Simulation summary

Formula	Space group	Theory	RMS atomic displacement (O, a axis, 298 K) [Å]	rms displacement of O along the b axis at 298 K [Å]	u$_{rms}$ of O along c at 298 K [Å]
TiGe2O6	C2/c	DFT-r2SCAN	0.099	0.123	0.101